- polar orthorhombic (Pca21) ZrO2 with Ca on 6.25% of the cation sites and Ta on 12.5% of the cation sites, stress-free, one quasi-random Zr26Ta4Ca2O64 cell: r2SCAN+rVV10 mean Born effective charge on Ta atoms 6.26 e, mean Born effective charge on Zr atoms 5.39 e, mean Born effective charge on Ca atoms 2.57 e, mean Born effective charge on O atoms -2.66 e
- Hf$_{0.5}$Zr$_{0.5}$O$_2$ (polar orthorhombic, No. 29) doped with Ca and Ta on 3.12% and 6.25% of the cation sites respectively, no applied stress, one SQS realization with cell contents Zr$_{15}$Hf$_{14}$Ta$_2$CaO$_{64}$: r2SCAN+rVV10 mean Born effective charge on Ta atoms 6.24 e, mean Born effective charge on Hf atoms 5.26 e, mean Born effective charge on Zr atoms 5.33 e, mean Born effective charge on Ca atoms 2.58 e, mean Born effective charge on O atoms -2.64 e
- monoclinic (P21/c) Hf0.5Zr0.5O2 with Ta on 12.5% of the cation sites and N on 6.25% of the anion sites, stress-free, one quasi-random Hf14Zr14Ta4O60N4 cell: r2SCAN+rVV10 mean Born effective charge on Ta atoms 6.10 e, mean Born effective charge on Hf atoms 5.24 e, mean Born effective charge on Zr atoms 5.28 e, mean Born effective charge on O atoms -2.65 e, mean Born effective charge on N atoms -3.22 e